First-principles data

| formula | symmetry | theory | remark | result |
|---|---|---|---|---|
| tetragonal Pt$_2$Si | - | r2SCAN | - | density of states within about 0.4 eV of the Fermi energy 0.252 states/eV per atom; G$_H$ 79.42 GPa; VRH-averaged elastic modulus E 213.5 GPa; elastic modulus C$_{11}$ 327.5 GPa; elastic modulus C$_{12}$ 221.8 GPa; elastic modulus C$_{13}$ 171.8 GPa |
| hexagonal Pd$_6$AlSn$_2$ | P$\bar{6}$2m | SevenNet-0 (machine-learned potential) | doubtful: it relaxed to a cell whose proportions differ from the given one's by over 8% | B$_0$ 138 GPa |